Computed values

Crystal	Space group	Case	Theory	Remark	Result
ZrSn3SSe7	P1	N substituting for Se (site 1 of 7), 1 in 14	DFT (LDA)	doubtful: it includes the strain energy of another functional's geometry	ΔE_sub 0.98 eV
La3Cr2N6	I4/mmm	(101) surface, 7.5 Å film	PET-OMat-S (machine-learned potential)	-	surface formation energy 0.94 J/m^2
Ir2Si(001) surface	Pnma	11.5 Å thin film	r2SCAN+SOC	-	mean density of states in a window of roughly ±0.2 eV centred on EF 0.600 states/eV per atom
BaNb7O9	P4/mmm	-	HISS	-	mean density of states in a window of roughly ±0.4 eV centred on EF 0.122 states/eV per atom
CaPd4Al6	P-6m2	Ni_{Pd} (9-fold site), substituted fraction x = 1/12	DFT-r2SCAN	-	ΔE_sub 0.30 eV
Sr3In4Al2(010) surface	C2/m	7.3 Å thin film	HISS	-	work function φ 3.60 eV
Nb3B2	P4/mbm	Ge_{Nb} (6-fold site), substituted fraction x = 1/18	DFT-r2SCAN	-	a-axis length 6.201 Å; length of lattice vector c 3.304 Å; average distance from the impurity site to the 6 nearest atoms 2.499 Å; change in average atomic volume 0.053 %
Co2Ni3Al2	C2/m	(100) surface, 3.7 Å film	DFT-HSE06	-	calculated band gap 0.00 eV